DFT results

Li3CuO2 (space group Pn-3m) | rev-vdW-DF2 | formation energy per atom -1.42 eV atom⁻¹
CsNi4H2Se2 (space group Cmmm, orthorhombic) | PBE | formation energy per atom -0.30 eV atom⁻¹